Task: estimate the MACE-MPA-0 (machine-learned potential) result for orthorhombic cobalt tungsten silicide Co2WSi2 (space group Fmmm).
Answer: volume 11.6 Å³/atom

Q: What does mBEEF give for tetragonal MgAg2SiS4 (space group P-42m)?
A: The volume is 21.9 Å³/atom.

Task: estimate the HSE06 result for tetragonal intermetallic MoRh6Sn (space group P4/mmm) (on the lattice of MoRh6Ga).
Answer: calculated band gap 0.00 eV

Q: What does r2SCAN give for rhombohedral intermetallic Ca2AuZn3 (space group R-3m)?
A: The density of states within about 0.2 eV of the Fermi level is 0.492 states/eV per atom, the Drude plasma energy (mean over directions) is 6.052 eV, the Drude plasma energy (in the basal plane) is 6.161 eV, the Drude plasma energy (along c) is 5.827 eV, the resistivity times mean free path, ρλ (mean over directions) is 11.01 10⁻¹⁶ Ω m² and the resistivity times mean free path, ρλ (in the basal plane) is 10.32 10⁻¹⁶ Ω m².

Task: estimate the r2SCAN+SOC result for Tl3VSeS3 (space group R3m) (remark: doubtful).
Answer: mean electron effective mass 1.28 m_e

Q: What does PBEsol+D3 give for trigonal rubidium cadmium bismuth iodide RbCdBiI6 (space group P312) (at 6 GPa)?
A: The calculated smallest direct gap is 2.363 eV.

Q: What does r2SCAN give for A15 V3Au (on the lattice of V3Ga)?
A: The net magnetic moment is 0.48 μB/atom.

Task: estimate the HSE03 result for tetragonal cadmium tin phosphide CdSnP2 (space group I-42d) (on the lattice of ZnSnP2).
Answer: calculated band gap 1.66 eV
In the lab, unstrained CdSnP2 (I-42d) shows a band gap of 1.2 eV.

Q: What does LDA give for cubic cesium potassium gold chloride CsK3AuCl3 (space group Pm-3m) (-1.5% biaxial strain in the (111) plane)?
A: The energy relative to the unstrained cell is 1.027 meV/atom and the mean in-plane stress, positive in tension is -0.303 GPa.

Task: estimate the TM result for tetragonal intermetallic RuCu (space group P4/nmm) (remark: doubtful: the cell isn't fully relaxed).
Answer: density of states within about 0.2 eV of the Fermi level 0.869 states/eV per atom and mean Fermi velocity 4.259 10⁵ m/s

Q: What does PBEsol give for tetragonal NaBHfO4 (space group I-4) (on the lattice of NaBTiO4) (remark: without LO-TO splitting)?
A: The highest zone-center phonon frequency is 939 cm-1.

Q: What does r2SCAN+rVV10 give for CrFe4Ni (space group F-43m)?
A: The formation energy is 0.38 eV/atom.

Task: estimate the HSE06+D3(BJ) result for monoclinic ZrTe2S6 (space group C2/m) (-1% biaxial strain in the (001) plane).
Answer: volume 22.6 Å³/atom

Task: estimate the HSE06 result for Pb3CdTe2S2 (space group Pmmm) (remark: doubtful).
Answer: hole mass (harmonic mean over directions) 0.086 m_e

Q: What does PBEsol give for monoclinic BiSbGeO5 (space group Cm) (+1.6% uniaxial strain along [001])?
A: The static dielectric constant is 36.8.

Task: estimate the WC result for hexagonal potassium sodium sulfide KNaS (space group P6_3/mmc).
Answer: volume 24.9 Å³/atom

Task: estimate the PBEsol result for tetragonal Nb3TiCN3 (space group P4mm).
Answer: volume 10.4 Å³/atom

Q: What does SevenNet-0 (machine-learned potential) give for Li2Ga2SSe3 (space group C2)?
A: The bulk modulus is 33 GPa.

Q: What does N12 give for orthorhombic MgAgAsO4 (space group Cmcm)?
A: The mean electron effective mass is 0.35 m_e.

Task: estimate the TM result for monoclinic InAlSe2Te (space group Cm).
Answer: density of states within about 0.2 eV of the Fermi level 0.066 states/eV per atom

Task: estimate the TASK result for rhombohedral magnesium lutetium hafnium oxide MgLu2HfO6 (space group R-3).
Answer: calculated band gap 6.48 eV

Task: estimate the PBEsol+D3(BJ)-ATM result for orthorhombic CdMg3S3Se (space group Pmm2).
Answer: formation energy -1.21 eV/atom

Task: estimate the PET-OMAD-S (machine-learned potential) result for tetragonal CdIn2SiP4 (space group I-42m).
Answer: formation energy -0.20 eV/atom

Task: estimate the PET-OMat-S (machine-learned potential) result for tetragonal mercury indium gallium telluride HgInGaTe4 (space group I-4).
Answer: elastic constant C44 17.73 GPa, Poisson's ratio (Hill average) 0.251, longitudinal speed of sound in a polycrystal 2.596 km/s, transverse speed of sound in a polycrystal 1.496 km/s and elastic Debye temperature 150.7 K

Task: estimate the PET-OMat-S (machine-learned potential) result for Mg2LaPd2 (space group I4/mmm).
Answer: elastic constant C44 12.33 GPa, Poisson's ratio (Hill average) 0.394, longitudinal speed of sound in a polycrystal 3.805 km/s, transverse speed of sound in a polycrystal 1.590 km/s and elastic Debye temperature 191.6 K

Task: estimate the PBEsol result for rhombohedral InGa4As2P3 (space group R3m).
Answer: mean electron effective mass 0.07 m_e

Task: estimate the PBEsol result for trigonal intermetallic ZrSc2Al9 (space group P-3m1).
Answer: bulk modulus 98 GPa

Q: What does PBEsol give for cubic BaGeF6 (space group Fm-3m)?
A: The shear modulus (Hill average) is 16.23 GPa, the Young's modulus (Hill average) is 43.59 GPa, the elastic constant C11 is 117.0 GPa, the elastic constant C12 is 11.03 GPa and the elastic constant C44 is 5.20 GPa.

Task: estimate the r2SCAN+rVV10 result for 1T-HfS2 (+3.6% uniaxial strain along [1-100]).
Answer: energy relative to the unstrained cell 12.45 meV/atom and uniaxial stress, positive in tension 4.979 GPa

Q: What does TASK give for tetragonal In2AsN (space group P4/mmm)?
A: The density of states within about 0.2 eV of the Fermi level is 0.393 states/eV per atom and the mean Fermi velocity is 4.950 10⁵ m/s.

Task: estimate the PBEsol result for hexagonal molybdenum nitride MoN (space group P6_3/mmc) (+0.75% uniaxial strain along [0001]).
Answer: calculated band gap 0.00 eV
Experimentally, unstrained MoN (phase not stated) has a band gap of 0 eV (a metal, no gap).

Task: estimate the r2SCAN+SOC result for orthorhombic titanium tungsten ruthenium nitride TiW2RuN2 (space group Imm2).
Answer: volume 11.8 Å³/atom